DFT results

## rhombohedral NiFe$_{4}$(10-11) surface (R-3m), 8.4 Å film
BEEF-vdW results
workfunction: 4.52 eV

## monoclinic ordered Ta$_{0.5}$Nb$_{0.5}$Ge$_{2}$(110) surface (C2/m), 9.4 Å film
HSE results
remark: doubtful: it includes the strain energy of another functional's geometry
surface energy γ: 1.81 J/m^2

## Mg9LaY2 (R-3m), Sr substituting for La, 1 in 4
r2SCAN+SOC results
average DOS within approximately ±0.4 eV of the Fermi level: 0.792 states/eV per atom

## FeCo3Rh4As8 (Cm)
optPBE-vdW results
remark: doubtful: it includes the strain energy of another functional's geometry
ΔE$_{mix}$ vs. Pmn21 CoRhAs$_{2}$ and Pmn21 FeRhAs$_{2}$: -2.025 meV atom⁻¹

## triclinic Au$_{2}$NiPt$_{3}$Co$_{2}$ (P-1)
GGA-PBEsol results
average DOS within approximately ±0.4 eV of the Fermi level: 0.986 states/eV per atom
spin polarization near the Fermi level: -54.12 %
maximum atom-resolved spin moment: 1.936 μB

## cubic MoNb$_{2}$Ti (F-43m)
GGA-PBEsol results
V/N: 16.4 Å³/atom

## TiRu3Al2 (P4/mmm), (110) surface, 8.5 Å film
HSE results
remark: doubtful: it includes the strain energy of another functional's geometry
surface energy γ: 2.62 J/m^2

## monoclinic BiCsO$_{2}$ (C2/c), Pb replacing Bi, 1 in 8
r²SCAN results
substitution energy E$_{sub}$: 1.26 eV